First-principles data

* single Mg interstitial in silicon-rich amorphous SiN:H with 13% H content, charge +1, Fermi level at the gap centre, ⟨lowest-energy site⟩ averaged over the simulation cells: r2SCAN+rVV10 on r2SCAN geometries (remark: not checked against measurements; the glass is a bond-switching model; charge or spin leaves the guest in some cells; the glass settled further in some cells; the guest binds to a flaw of the glass in some cells) solution energy relative to bulk Mg 0.94 eV, insertion energy relative to an isolated Mg atom -0.88 eV
* Ru (0001), bare, reaction Ru(tmm)(CO)3 → C7H5O3Ru* + H* (by C-H scission; Ru(tmm)(CO)3 = tricarbonyl(trimethylenemethane)ruthenium) at a full inhibitor layer of benzaldehyde (bound by benzaldehyde → C7H5O* + ½ H2; 2.5 per nm²), less one molecule per cell,, 1.57 nm² periodic slab model: r2SCAN+rVV10 (remark: not checked against measurements) transition-state energy referenced to the reactants at infinite separation -0.33 eV, ΔE‡ (from the adsorbed state) 0.48 eV, shift of the transition-state energy by the inhibitor, inhibited less uninhibited surface, each at its best site 3.30 eV, reaction energy from the separated reactants to the adsorbed products -0.81 eV
* hexagonal NbB2 (niobium diboride) (P6/mmm, hexagonal), ruthenium interstitial: PBEsol on r2SCAN geometries (remark: not checked against measurements; it pushes an atom of B off its site) solution energy of Ru relative to bulk Ru 6.89 eV
* gaseous Ru(EtCp), name: (ethylcyclopentadienyl)ruthenium: B2GP-PLYP-D3(BJ)//ωB97X-D3(BJ) ionization energy without geometry relaxation 5.43 eV